Simulation summary

Q: What does RPBE on r2SCAN geometries give for Mn impurity in V$_2$N (divanadium nitride) in P$\bar{3}$1m, No. 162 (chemical potentials bounded by the elemental phases or spontaneous vacancy formation, competing compounds not considered) (remark: the same calculation in r2SCAN missed its lab check)?
A: The equilibrium E$_a$ for V-vacancy-assisted diffusion from the ground-state site, V-rich is 4.53 eV and the equilibrium activation energy Q for diffusion via V vacancies in the N-rich limit, measured from its lowest-energy site is 3.25 eV.